First-principles data

Within vdW-DF, triclinic InAg3La3 (P-1) is found to have a density of states N(E) averaged over approximately E_F ± 0.4 eV of 1.116 states/eV per atom.